DFT results

formula; symmetry; system; functional; remark; result; measured
Pd12NbZrSb2; I4/mmm; -; hybrid DFT (HSE06); -; formation enthalpy -0.6 eV/atom; -
La6O6SeS2; P-31m; -; r²SCAN-L; -; direction-averaged hole mass mh (harmonic mean) 1.444 m0; -
Ca2MnO3; Immm; -; PET-OMat-S (machine-learned potential); -; average volume per atom 13 Å³ per atom; -
HfRhIn5; P4/mmm; -; MACE-MPA-0 (machine-learned potential); -; average volume per atom 22 Å³ per atom; -
AlIn2Se4; P-421m; -; DFT-PBEsol; -; "density of states within about 0.4 eV of the Fermi energy 0.282 states/eV per atom; relative energy E_rel (reference: I-42m ordering) 34.21 meV/atom"; -
Sr2Cu2Al; R-3m; -2.4% biaxial strain in the (0001) plane; DFT (r2SCAN); doubtful; strain energy 13.13 meV/atom; -
Cu3Au3P2S8; P1; -; DFT (r2SCAN); doubtful; direction-averaged hole mass mh (harmonic mean) 1.202 m0; -
VTiHfS6; P3m1; -; HSE12s; -; maximum local spin moment 1.190 μB; -
Ni3Co3FeMn; Cccm; +2% biaxial strain in the (001) plane; hybrid DFT (HSE06); -; net magnetic moment μ 1.9 Bohr magnetons per atom; -
Mg2PtPd3; Cmmm; +0.75% biaxial strain in the (001) plane; DFT (r2SCAN); -; "length of lattice vector a 4.046 Å; lattice parameter b 12.31 Å; lattice parameter c 3.731 Å; density ρ 10.06 g/cm3; mean nearest-neighbour distance 2.717 Å; shortest Pd–X distance (X in the first shell) 2.679 Å"; -
Ti; Pm-3n; -; DFT (r2SCAN); -; "single-crystal elastic constant C44 5.97 GPa; maximum local spin moment 0.794 μB; Hill-averaged Poisson ratio 0.448; longitudinal wave speed cL in a polycrystal 5.048 km/s; aggregate shear-wave velocity VS 1.556 km/s; θD from elastic constants 202.3 K"; "Ti (P63/mmc): longitudinal speed of sound 5.99 km/s (298 K), Debye temperature 425 K (calorimetric, low-temperature specific heat); Ti (phase not stated): transverse speed of sound 3125 m/s (polycrystal, 293 K, isotropic, unbounded solid); Ti (α hcp, P63/mmc): Poisson's ratio 0.32"
TiRh; P4/mmm; +1% biaxial strain in the (001) plane; r²SCAN+rVV10; -; "density of states within about 0.2 eV of the Fermi energy 1.196 states/eV per atom; ⟨vF⟩ 3.624 10⁵ m/s; average in-plane stress (σxx + σyy)/2 (tensile > 0) 1.847 GPa"; -